DFT results

formula & symmetry & theory & remark & result \\
\hline
Mo2Ru & P-3m1 & hybrid DFT (HSE06) & - & DOS near E$_{F}$ (about ±0.2 eV) 0.840 states/eV per atom \\
BaAg$_{2}$GaGe & I4mm & hybrid DFT (HSE06) & - & DOS near E$_{F}$ (about ±0.2 eV) 0.346 states/eV per atom; modulus of rigidity (Hill average) 26.71 GPa; Young's modulus (Voigt–Reuss–Hill average) 68.83 GPa; elastic constant C$_{11}$ 102.1 GPa; elastic constant C$_{12}$ 11.45 GPa; elastic constant C$_{13}$ 45.52 GPa \\
SrLaAg$_{2}$Ga$_{2}$ & P$\bar{3}$m1 & r2SCAN+SOC & - & DOS near E$_{F}$ (about ±0.2 eV) 0.862 states/eV per atom \\
HfIr & P4/mmm & PBEsol+SOC & - & DOS near E$_{F}$ (about ±0.2 eV) 0.733 states/eV per atom; average electron speed at the Fermi level 5.136 10⁵ m/s \\
ZnPbBi$_{2}$ & I$\bar{4}$2d & HISS & - & DOS near E$_{F}$ (about ±0.2 eV) 0.072 states/eV per atom; modulus of rigidity (Hill average) 18.45 GPa; Young's modulus (Voigt–Reuss–Hill average) 47.90 GPa; elastic constant C$_{11}$ 54.50 GPa; elastic constant C$_{12}$ 31.79 GPa; elastic constant C$_{13}$ 31.38 GPa \\
Zr$_{6}$InSi & Pm$\bar{3}$ & hybrid DFT (HSE06) & - & DOS near E$_{F}$ (about ±0.2 eV) 1.090 states/eV per atom \\
SrZn2PtGe & I4mm & DFT (LDA) & - & DOS near E$_{F}$ (about ±0.2 eV) 0.387 states/eV per atom \\
MgNb2Rh3 & P4/mmm & DFT (PBEsol) & doubtful: the average over energy may be far from the value at the Fermi level itself, and can even change the other way & DOS near E$_{F}$ (about ±0.2 eV) 0.858 states/eV per atom \\